{"formula": "FeNi2Te (iron nickel telluride)", "sg": "I4/mmm, #139", "xc": "DFT-r2SCAN", "energy of formation [eV/atom]": -0.13}